Simulation summary

## a free-standing (111) film of 5 cation layers cut from polar orthorhombic (Pca21) ZrO2, polar axis c, with 5 H2O taken up on each face per 46 Å² cell
one-shot HSE06 on r2SCAN+rVV10 orbitals and geometries results
remark: not checked against measurements
energy of the parent bulk crystal relative to the bulk monoclinic (P21/c) phase: 62.4 meV per cation

## vacuum-separated HfO$_2$ (001) slab containing 6 cation planes and constructed from the non-centrosymmetric orthorhombic structure (space group Pca2_1), polar axis along c, uptake of 2 H$_2$O per face per 26 Å² cell, face polarity as cut
one-shot HSE06 on r2SCAN+rVV10 orbitals and geometries results
remark: not checked against measurements
energy of the parent bulk crystal relative to the bulk monoclinic (P21/c) phase: 71.9 meV per cation

## free-standing Hf$_{0.5}$Zr$_{0.5}$O$_2$ slab (parent phase: antipolar orthorhombic Pbca, orientation: (011), cation layers: 5), pristine surface, alternating planes of hafnium and zirconium, indexed using lattice parameters 10.0, 5.2 and 5.1 Å
LDA on r2SCAN+rVV10 geometries results
remark: not checked against measurements
energy of the parent bulk crystal relative to the bulk monoclinic (P21/c) phase: 26.8 meV per cation